First-principles data

3C-SiC (F-43m), Li_Si, neutral defect with 3 unpaired electrons, concentration 1 × 10²⁰ cm⁻³; HSE06 (partly with r2SCAN force constants) + T-matrix and Boltzmann transport (remark: the same calculation in r2SCAN missed its lab check; leaves out scattering by the defect's spin or reorientation; may not be converged in the phonon mesh; the change in the bonds probably reaches beyond the atoms calculated; from a small supercell, whose images affect the defect strongly); κ_L reduction at room temperature: 57 %; increase in thermal resistivity at room temperature: 2.4 m K/kW